Calculated properties

Task: estimate the r²SCAN result for Hf4CN [I-4m2] (on the lattice of Ti4CN).
Answer: density of states within about 0.2 eV of the Fermi level 0.340 states/eV per atom

Task: estimate the r²SCAN result for PdPtGe [#186] (-2.4% biaxial strain in the (0001) plane).
Answer: density of states within about 0.2 eV of the Fermi level 0.290 states/eV per atom, energy relative to the unstrained cell 11.54 meV/atom and mean in-plane stress, positive in tension -4.864 GPa

Q: What does LDA give for Heusler FeCo2Ge [Fm-3m] (-3% biaxial strain in the (110) plane) (remark: doubtful: the average over energy may be far from the value at the Fermi level itself, and can even change the other way)?
A: The density of states within about 0.2 eV of the Fermi level is 1.328 states/eV per atom.

Q: What does r²SCAN give for VCuAl [#129]?
A: The density of states within about 0.2 eV of the Fermi level is 0.499 states/eV per atom.

Task: estimate the SCAN result for CaCu2VS4 [#121] (at 3 GPa).
Answer: density of states within about 0.2 eV of the Fermi level 0.350 states/eV per atom, spin polarisation near the Fermi level 99.99 % and largest spin moment on one atom 1.221 μB

Task: estimate the SCAN result for Ti3CrB4 [#166].
Answer: density of states within about 0.2 eV of the Fermi level 0.396 states/eV per atom

Task: estimate the AM05 result for NbMo3CN3 [#156] (+0.8% biaxial strain in the (0001) plane).
Answer: density of states within about 0.2 eV of the Fermi level 0.349 states/eV per atom

Q: What does HSE06 give for hexagonal Ni3In (-0.8% uniaxial strain along [0001])?
A: The density of states within about 0.2 eV of the Fermi level is 0.370 states/eV per atom, the spin polarisation near the Fermi level is -32.72 % and the largest spin moment on one atom is 0.660 μB.